Ni12 Si3 V1 (Im-3m, no. 229)
functional: PBEsol
D_calc: 8.33 g/cm³
signed distance to the hull of all other phases (positive above): 10 meV atom⁻¹
N(E_F): 0.36 per eV per atom

Cu2 Si1 Sr1 (Pmmn, no. 59), (011) surface
functional: r2SCAN
surface energy σ: 0.95 J/m²

Lu₃Sc₂Ga₃O₁₂ garnet
functional: r2SCAN
ε_s: 16.2

F2 Gd1 K1 O1 (Pnma, no. 62)
functional: r2SCAN
V/N: 17.2 Å3/atom

(C₁₆H₁₇ONSe)(C₁₆H₁₇O₂N) (P1, no. 1), (1-10) surface
functional: r²SCAN+D4
surface energy σ: 0.10 J/m²

LuCdAsSe (P3m1)
functional: r²SCAN+rVV10
formation enthalpy: -1.19 eV per atom

B1 N1 Ti3 (P2₁/m, no. 11), (210) surface
functional: r2SCAN
surface energy σ: 2.23 J/m²

Ca1 O2 Y1 (P4/mmm, no. 123)
functional: r²SCAN+rVV10
magnetic moment per atom: 0.00 μB/atom

Ni1 P16 Si8 W4 (R3m, no. 160)
functional: r²SCAN+rVV10
magnetic moment per atom: 0.00 μB/atom

P1 Si1 (Cmc2₁, no. 36)
functional: HSE06
formation enthalpy: -0.19 eV per atom
measured: formation enthalpy = -61.9 kJ/mol, or -0.321 eV/atom (298 K)

Li3 Mn3 O8 (P4₃32, no. 212), neutral V_O, O-rich
functional: r2SCAN
defect formation energy: 0.98 eV

Cl3 Os1 (P6₃/mcm, no. 193)
functional: r²SCAN+D3
bulk elastic modulus: 21 GPa

Bi5 Fe8 Mn4 Ru2 Si4 (Cmmm, no. 65)
functional: r2SCAN
formation enthalpy: 0.04 eV per atom

Bi1 O16 Sc1 Sn6 (C2/m, no. 12)
functional: r2SCAN
magnetic moment per atom: 0.00 μB/atom

O5 V2 (C2/m, no. 12), scheme: MBD-FI, parts: layers
functional: HSE06+TS (on r²SCAN+D4's structures)
E_exf (HSE06+TS): 29.0 meV/Å^2

As4 Cu4 S3 Se1 Si4 (Pm, no. 6)
functional: HSE06
calculated bandgap: 1.22 eV